With HSE06+D3(BJ), we obtain for Nb1 S2 Se1 Sn1 Te1 [Cm] a calculated band gap of 0.00 eV.
With r²SCAN+D3(BJ), we obtain for Au1 P1 Sr1 [I41md] a calculated band gap of 0.00 eV.
Experimentally, C (Fd-3m) has a band gap of 5.45 eV (diamond). Calculations on diamond (C) with GW (G0W0 from PBE) yield a calculated band gap of 5.46 eV.
Calculations on a 2D form of P1 Se2 Ti2 [R-3m] (1L) with rVV10 yield a calculated band gap of 0.00 eV.
Calculations on the (100) surface of BaPtGa3 [I4mm] (6.7 Å film) with HSE06 yield a calculated band gap of 0.00 eV.
With LDA, we obtain for a N1 Sn1 Y2(11-20) slab [R-3m] (d_slab = 7.0 Å) a calculated band gap of 0.00 eV.
Calculations on Nb2Sn [I4/mmm] with HSE06 yield a calculated band gap of 0.00 eV.
Calculations on Ge1 O8 Si1 Zr2 [I-4m2] with SCAN yield a calculated band gap of 5.20 eV.
With HSE12, we obtain for Al3 Ga1 S2 Se2 Te2 [P1] a calculated band gap of 3.04 eV.
With HSEsol, we obtain for a Ba1 Li2 Si1 Te4(100) slab [I-42m] (d_slab = 11.2 Å) a calculated band gap of 1.94 eV.
Calculations on a Ge1 Pd2(101) slab [I4/mmm] (d_slab = 13.3 Å) with HSE06 yield a calculated band gap of 0.00 eV.
With HSE06+D3, we obtain for Al1 In3 S1 Se3 [P1] a calculated band gap of 1.76 eV.
Calculations on the (100) surface of La3Fe2B2N3 [I4/mmm] (3.6 Å film) with HSE06 yield a calculated band gap of 0.00 eV.
With LDA, we obtain for Al1 B1 N1 Sb1 [P3m1] a calculated band gap of 0.00 eV.
Calculations on a thin (10-10)-oriented layer of Fe1 Pt2 (~13 Å thick, outermost Fe replaced by Cr) with PBEsol yield a calculated band gap of 0.00 eV.
With PBEsol, we obtain for Al6 Hf3 Nb3 Pd4 [Amm2] a calculated band gap of 0.00 eV.
Calculations on an Ag1 K2 Rb3 Sb2(11-20) slab [R-3m] (d_slab = 9.1 Å) with AM05 (remark: doubtful: the gap is so narrow that the bands may be crossed or inverted) yield a calculated band gap of 0.12 eV.
Calculations on a Ba1 Ga2 Ir1 Pt1(100) slab [P4/nmm] (d_slab = 4.4 Å) with HSE06 yield a calculated band gap of 0.00 eV.
Calculations on an Al1 O3 V1(100) slab [P21/m] (d_slab = 4.9 Å) with HISS (remark: not the ground state) yield a calculated band gap of 3.41 eV.
With PBEsol, we obtain for a B2 Fe2 Gd1(101) slab [I4/mmm] (d_slab = 10.0 Å) a calculated band gap of 0.00 eV.
Calculations on a Ba2 Ca4 Sr3(100) slab [C2/m] (d_slab = 8.3 Å) with r²SCAN+SOC yield a calculated band gap of 0.00 eV.
With HSE06, we obtain for a δ-Pd2Al3(10-10) slab (d_slab = 7.3 Å) a calculated band gap of 0.00 eV.
Calculations on the (100) surface of Cd5STe4 [I-4m2] (6.8 Å film) with HSE06 yield a calculated band gap of 1.94 eV.
With HSE06, we obtain for Ag1 Cd1 Cu1 Ge1 S1 Te3 [P1] a calculated band gap of 0.75 eV.